Simulation summary

Calculations on LiKH2O2 (C2, #5) with PBE+D3(BJ) yield a hole eff. mass (directional harmonic avg.) of 3.039 m_0.